monoclinic Se₄TiZr (P2/m, No. 10), Ga_Ti, site fraction 1/4 by DFT-HSE06 -> N(E) within ~0.4 eV of EF 0.202 states/eV per atom
Zr3Co8Ni (Cm), neutral Co vacancy (site 2 of 4), 36-atom cell by BEEF-vdW -> N(E) within ~0.4 eV of EF 1.288 states/eV per atom, spin polarisation in the vicinity of the Fermi level -50.03 %, total spin moment ms of the cell 22.01 μ_B, largest atomic spin magnetic moment 1.333 μ_B
trigonal C₂Hf₃N₄Zr₃ (P3m1, No. 156), Ge_C (next to 6 Zr), site fraction 1/6 by rMS-RPBEl -> N(E) within ~0.4 eV of EF 0.277 states/eV per atom
Pt3Ni4Ge4 (P3m1), Pd substituting for Pt (14-fold site), 1 in 9 by MS-PBEl -> N(E) within ~0.4 eV of EF 0.450 states/eV per atom
TaRu3 (P63/mmc), neutral Ru vacancy, 24-atom cell by TM -> N(E) within ~0.4 eV of EF 1.101 states/eV per atom
trigonal molybdenum phosphide (P3m1, No. 156), Pt_Mo, site fraction 1/18 by DFT-PBEsol -> N(E) within ~0.4 eV of EF 0.387 states/eV per atom
tetragonal Al₈Co₄Sc (I4/mmm, No. 139), V_Al (q = 0) (next to 5 Al, 4 Co and 1 Sc), 26 atoms per supercell by DFT-PBEsol (remark: doubtful: it relaxed to a cell whose proportions differ from the given one's by over 8%) -> N(E) within ~0.4 eV of EF 0.729 states/eV per atom
WB (C2/c), Se substituting for B, 1 in 14 by r²SCAN+SOC -> N(E) within ~0.4 eV of EF 0.362 states/eV per atom
tetragonal Rh₄Sc₅Zr (P4/mmm, No. 123), Ti_Sc (site 1 of 3), site fraction 1/20 by DFT-r2SCAN -> N(E) within ~0.4 eV of EF 0.676 states/eV per atom
tetragonal AsSi₅Y₈ (I4̄, No. 82), V_Si (q = 0) (site 2 of 2), 28 atoms per supercell by r²SCAN+SOC -> N(E) within ~0.4 eV of EF 0.694 states/eV per atom
monoclinic Cr₅Se₄Te₄ (C2/m, No. 12), Br_Te, site fraction 1/8 by optB88-vdW -> N(E) within ~0.4 eV of EF 0.350 states/eV per atom, spin polarisation in the vicinity of the Fermi level 80.11 %, total spin moment ms of the cell 29.09 μ_B, largest atomic spin magnetic moment 3.265 μ_B
Ca2MgHf9N3 (P-3m1) by rMS-RPBEl -> N(E) within ~0.4 eV of EF 0.676 states/eV per atom
rhombohedral Ag₄CaLaMg₂ (R3̄m, No. 166), V_Ca (q = 0), 32 atoms per supercell by DFT-r2SCAN -> N(E) within ~0.4 eV of EF 0.548 states/eV per atom
rhombohedral AsCTi₂ (R3̄m, No. 166), Mn_Ti, site fraction 1/14 by DFT-r2SCAN -> N(E) within ~0.4 eV of EF 0.549 states/eV per atom
tetragonal Au₄W (I4/m, No. 87) by rSCAN -> N(E) within ~0.4 eV of EF 0.887 states/eV per atom
orthorhombic Ir₆MnTi₅ (Immm, No. 71), vanadium-on-Ti substitution (next to 8 Ir), site fraction 1/10 by DFT-HSE06 -> N(E) within ~0.4 eV of EF 0.337 states/eV per atom, spin polarisation in the vicinity of the Fermi level 4.65 %, total spin moment ms of the cell 7.31 μ_B, largest atomic spin magnetic moment 4.085 μ_B
LaZrGe (I4/mmm) by r²SCAN+SOC -> N(E) within ~0.4 eV of EF 1.188 states/eV per atom
tetragonal P₂Rh₅Sc₂ (P4/mmm, No. 123), Rhᵢ (q = 0), 36 atoms per supercell by MGGAC -> N(E) within ~0.4 eV of EF 0.434 states/eV per atom
orthorhombic MoPd₆Ti (Pmm2, No. 25), V_Ti (q = 0), 32 atoms per supercell by HISS -> N(E) within ~0.4 eV of EF 0.471 states/eV per atom
monoclinic AsOY (Cm, No. 8) by DFT-HSE06 -> N(E) within ~0.4 eV of EF 0.107 states/eV per atom
Sr2MgCu3As4 (P-4m2) by optB86b-vdW -> N(E) within ~0.4 eV of EF 0.176 states/eV per atom
orthorhombic NbP₄Ta₃ (Imm2, No. 44), V_Nb (q = 0), 32 atoms per supercell by DFT-PBEsol -> N(E) within ~0.4 eV of EF 0.374 states/eV per atom
orthorhombic S₆Se₂VW₃ (Imm2, No. 44), As_S (next to 3 W), site fraction 1/12 by mBEEF -> N(E) within ~0.4 eV of EF 0.451 states/eV per atom
tetragonal Ba₂LaO₇Ti₂ (I4/mmm, No. 139) by DFT-r2SCAN -> N(E) within ~0.4 eV of EF 0.311 states/eV per atom
rhombohedral C₂GeSi₁₁ (R3m, No. 160), O_C (site 1 of 2), site fraction 1/6 by DFT-HSE06 (remark: doubtful: this method may have relaxed the cell to another structure than the given one) -> N(E) within ~0.4 eV of EF 0.032 states/eV per atom
tetragonal Hf₂Ni₂Sn (P4₂/mnm, No. 136), (100) face, 14.0 Å thick film by DFT-PBEsol -> N(E) within ~0.4 eV of EF 0.607 states/eV per atom
monoclinic Ge₂Sn₃ (C2, No. 5), In_Sn (site 1 of 6), site fraction 1/18 by DFT (LDA) -> N(E) within ~0.4 eV of EF 0.168 states/eV per atom
D019 Ti3In (P63/mmc), Na substituting for Ti, 5.56% Na by DFT-HSE06 -> N(E) within ~0.4 eV of EF 0.713 states/eV per atom
rhombohedral Co₂FeNiSe₆ (R3, No. 146) by DFT-HSE06 -> N(E) within ~0.4 eV of EF 0.316 states/eV per atom
tetragonal Ga₅LaRh (P4/mmm, No. 123), Bᵢ (q = 0), 28 atoms per supercell by DFT-PBEsol -> N(E) within ~0.4 eV of EF 0.371 states/eV per atom
orthorhombic AuBa₂Cu (Pmc2₁, No. 26) by BEEF-vdW -> N(E) within ~0.4 eV of EF 0.681 states/eV per atom
1T-tantalum disulfide (P3̄m1, No. 164), I_S, doped with 5.56% iodine by DFT-HSE06 -> N(E) within ~0.4 eV of EF 0.211 states/eV per atom